Simulation summary

InP, Fe substituting for In (FeIn), neutral defect with 5 unpaired electrons by HSE06 hybrid DFT → Fe–P distance to the 4 nearest P neighbors 2.40 Å, spring constant along the Fe–P axis for each of the 4 nearest P atoms 4.6 eV/Å²